DFT results

CsCdYF6 (P312) | DSH | calculated minimum direct band gap: 11.43 eV
Ca8N2P2TeSe (Amm2) | GGA-PBEsol (remark: without LO-TO splitting) | highest optical phonon frequency at Γ: 512 cm^-1
Fe4Ni5 (I4/mmm, no. 139) | r²SCAN (remark: without LO-TO splitting) | highest optical phonon frequency at Γ: 295 cm^-1
Al2COSc6 (Fm-3m, no. 225) | HSE06 | heat of formation: -1.16 eV atom⁻¹